Computed values

Q: What does ωB97M-V//ωB97X-D3(BJ) give for the gas-phase ion-pair formation e⁻ + ZnMe(OEt) → ZnMe⁻ + OEt⁺ (rearranged) + e⁻ (remark: not checked against measurements)?
A: The thermodynamic threshold (T = 0 K) is 9.14 eV.

Q: What does LC-ωPBE-D3(BJ)/SMD//B3LYP-D4 give for the aqueous cleavage of the Ge-F bond of [GeF5-F]²⁻ by acid hydrolysis with H3O⁺ (3 further explicit waters, etchant at 1 mol/L, an alternative to the lowest path found, dissociative path) (remark: this method missed its lab check; the vibrations don't confirm a saddle)?
A: The Gibbs free energy of activation ΔG‡ at 25 °C for the greatest climb from the reactants or any previously reached minimum is 80.1 kJ mol⁻¹.